formula, space group, functional, result, lab value
VS2Cl2, "C2/m, monoclinic", r²SCAN+rVV10, effective electron mass at 12° to the a* axis 3.5 m_0; effective mass mn* for electrons 12° away from the c axis 4.7 m_0; me* along b 6.4 m_0, -
NaBaIrF6, "P312, trigonal", DFT-r2SCAN, magnitude of e²qQ/h at the Ba site 40.7 MHz; maximum barium nuclear quadrupole resonance (NQR) frequency 20.4 MHz; electric field gradient Vzz at F 14.3 ×10²¹ V/m²; F-site field-gradient asymmetry parameter 0.09, -
Fr4Ca3Br10, I4/mmm, r²SCAN+rVV10, calculated band-gap energy 4.79 eV, -
CaCuGa2, R-3m, DFT-r2SCAN, Cu 3d PDOS per atom integrated over occupied states 9.7; Cu 3d-band center vs. EF (occupied states) -3.34 eV; Ga 4s PDOS per atom integrated over occupied states 1.3; Ga 4s-band center vs. EF (occupied states) -6.10 eV; Ga 4p PDOS per atom integrated over occupied states 2.6; Ga 4p-band center vs. EF (occupied states) -2.59 eV, -
CaMg2Zn6, "P6/mmm, hexagonal", DFT-r2SCAN, mean Bader basin volume V_Bader of Ca 13.1 Å3; mean Bader basin volume V_Bader of Mg 6.9 Å3; mean Bader basin volume V_Bader of Zn 22.7 Å3, -
CsK2ZrCl8, P2/m, r²SCAN+rVV10, calculated band-gap energy 0.54 eV, -
Ca2SnO4, Pbam, DFT-r2SCAN, valence-band separation Ev1 − Ev2 0.00 eV, -
Al2O3, "P21/m, monoclinic", DFT-HSE06, calculated direct band gap 5.70 eV; calculated band gap with SOC 5.65 eV, "Al2O3 (α (sapphire), R-3c): band gap = 8.8 eV; Al2O3 (α, R-3c): band gap = 8.8 eV (direct)"